Computed values

At the PET-OMat-S (machine-learned potential) level, rhombohedral Ti$_{2}$Fe$_{3}$P$_{2}$ in R3m, #160 shows a Voigt–Reuss–Hill shear modulus of 108.5 GPa, a VRH Young's modulus of 276.4 GPa, an elastic stiffness constant C$_{11}$ of 361.5 GPa, an elastic stiffness constant C$_{12}$ of 133.2 GPa, an elastic stiffness constant C$_{13}$ of 134.7 GPa and an elastic stiffness constant C$_{33}$ of 312.9 GPa.
At the DFT-PBEsol level, rhombohedral ordered AlP$_{0.2}$Sb$_{0.8}$ in R3m, #160 shows a Voigt–Reuss–Hill shear modulus of 30.67 GPa, a VRH Young's modulus of 78.16 GPa, an elastic stiffness constant C$_{11}$ of 102.7 GPa, an elastic stiffness constant C$_{12}$ of 36.43 GPa and an elastic stiffness constant C$_{13}$ of 31.90 GPa.